Q: What does PBEsol ΔSCF on r2SCAN+rVV10 geometries give for a C atom (bonded to 3 H and Si; one of 3 alike) of intact adsorbed SiMe3(NMe2) on pristine anatase TiO2(101) (coverage 0.86 per nm²) (remark: its lab check passed, but had no case like this)?
A: The C 1s BE (vs. E_vac of the adsorbate-free surface, one-point calibration to experiment) is 289.83 eV.